Simulation summary

Calculations on Sr3ZrTi2O9 (P-3m1) with GW (G0W0 from HSE06) yield a calculated Eg (direct) of 4.530 eV.
Calculations on Y2HfO5 (Cmcm) ((001) biaxial strain, ε = -1.2%) with PBEsol yield a volume of 15.0 A^3/atom.
With WC, we obtain for Sr2Au6In (Fm-3m) a calculated band gap Eg of 0.00 eV.
With rSCAN, we obtain for ordered InAs0.2Sb0.8 (R-3m) (at 6 GPa) an electronic DOS in a window of about ±0.2 eV centered on the Fermi energy of 0.549 states/eV per atom.